Simulation summary

Calculations on trigonal Cu9PdLi2 (P-3m1, #164) with PBEsol yield a calculated electronic band gap of 0.00 eV.

With r2SCAN+rVV10, we obtain for SnBi4Se7 (P-3m1) a minimum optical phonon frequency ω_min at the Γ point (imaginary modes negative) of 15.68 cm⁻¹.

Calculations on rhombohedral Te2As2S (R-3m, #166) with BEEF-vdW yield a calculated Eg^dir of 0.742 eV.

With HSE12, we obtain for Mg4Zn2S4TeSe (Cm) an atomic volume of 23.7 Å³/atom.

Calculations on tetragonal AgPt4Pd4 (I4/mmm, #139) with BEEF-vdW yield an atomic volume of 16.0 Å³/atom.

Calculations on rhombohedral SbGa3P3As (R3m, #160) with r²SCAN (remark: without LO-TO splitting) yield a top zone-centre optical mode of 367 cm⁻¹.

With HSE06, we obtain for LaTeF (P4/nmm) a calculated Eg^dir of 1.325 eV.

With SevenNet-0 (machine-learned potential), we obtain for trigonal Hf3FeMn2Sb6 (P-31m, #162) an isotropic aggregate VS of 1.664 km/s and a Debye temperature (elastic) of 197.3 K.

With HSE06, we obtain for rhombohedral ordered Mg0.5Cd0.5Te (R3m, #160) ([0001] axis strained uniaxially by -2%) an average transverse strain of 0.569 %.

Calculations on tetragonal Al4MgAgLa (P4/mmm, #123) with SOGGA yield an atomic volume of 20.6 Å³/atom.

Calculations on tetragonal AlZr6Ag (P4/mmm, #123) (at the lattice parameters of MgZr6Al) with PBEsol yield a ⟨dNN⟩ of 3.078 angstrom and an avg. NN distance at the Ag site (12 neighbors) of 3.106 angstrom.

With RS-DDH, we obtain for monoclinic InAgRb2Br4 (P2/m, #10) a calculated Eg^dir of 4.502 eV.

With N12, we obtain for zinc-blende cadmium selenide ([110] axis strained uniaxially by +3%) an energy difference ΔE with respect to the unstrained lattice of 3.381 meV atom⁻¹ and a uniaxial stress (+ tensile, − compressive) of 1.357 GPa.

Calculations on orthorhombic In3VO4Cl4 (Fmm2, #42) with rVV10 (remark: doubtful: the gap is so narrow that the bands may be inverted) yield a direction-averaged hole mass mh (harmonic mean) of 2.818 m_e.

With PBEsol, we obtain for monoclinic Au2KCs3AsP (Pm, #6) a calculated electronic band gap of 0.73 eV.

Calculations on orthorhombic SnHf2SiO8 (Cmm2, #35) with r2SCAN50 yield a calculated electronic band gap of 8.25 eV.

With r²SCAN, we obtain for orthorhombic TlAl2Ir3Mn3Ta3 (Imm2, #44) (-1.5% isotropic strain within the (001) plane) a minimum optical phonon frequency ω_min at the Γ point (imaginary modes negative) of 100.3 cm⁻¹.

Calculations on orthorhombic dititanium carbide (Pnnm, #58) (at the lattice parameters of Sc2C) with PBEsol yield a λe-ph of 0.532 and an electron mean free path at 300 K of 2.228 nm.

Calculations on monoclinic VTaTi2C4 (P2/m, #10) with HSE06 yield a calculated electronic band gap of 0.00 eV.

Calculations on orthorhombic PdK2Se2 (Immm, #71) with HSE06 yield a calculated electronic band gap of 1.64 eV.

With r²SCAN, we obtain for rhombohedral RhKF6 (R-3, #148) (remark: without LO-TO splitting) a top zone-centre optical mode of 652 cm⁻¹.

Calculations on CsKS (R-3m) with PBEsol yield a conduction-band effective mass of 0.35 m_e.

With HSE12, we obtain for trigonal CrW2Si2C5 (P3m1, #156) a calculated electronic band gap of 0.00 eV.

With PBEsol, we obtain for tetragonal Ga4CuIr (I422, #97) a near-Fermi-level density of states (DOS, window half-width ≈ 0.2 eV) of 0.430 states/eV per atom, an isotropically averaged Drude plasma energy of 5.761 eV, a free-carrier plasma energy in the ab plane of 6.046 eV, an intraband plasma energy for polarisation parallel to the c axis of 5.144 eV, a product of resistivity and electron mean free path, averaged over directions of 10.62 10⁻¹⁶ Ω m² and a basal-plane ρλ of 9.634 10⁻¹⁶ Ω m².

With HSE06, we obtain for rhombohedral Ga5In2P7 (R3m, #160) a conduction-band effective mass of 0.18 m_e.

With PET-OMAD-S (machine-learned potential), we obtain for orthorhombic Al2InZnSr (Imm2, #44) a minimum optical phonon frequency ω_min at the Γ point (imaginary modes negative) of 77.68 cm⁻¹.

Calculations on tetragonal aluminum phosphide (P42/mnm, #136) with PBEsol yield an atomic volume of 21.4 Å³/atom.

With HSE06, we obtain for tetragonal Zn4KSb3 (P4/mmm, #123) an atomic volume of 26.9 Å³/atom.

Calculations on tetragonal AlPd3 (P4/mbm, #127) with PBEsol+DMFT yield a maximum dynamically screened moment of a d shell in the paramagnetic state of 0.018 μB, a maximum instantaneous local moment of a d shell of 0.670 μB and a quasiparticle mass enhancement 1/Z of 1.023.

With HSE06, we obtain for monoclinic HfHgLaSb3 (P21/m, #11) a calculated electronic band gap of 0.00 eV.

Calculations on orthorhombic ZrHf2Sc9 (Immm, #71) with optB86b-vdW yield a calculated electronic band gap of 0.00 eV.

Calculations on tetragonal SnCuY (P4/nmm, #129) with HSE06 yield a calculated electronic band gap of 0.00 eV.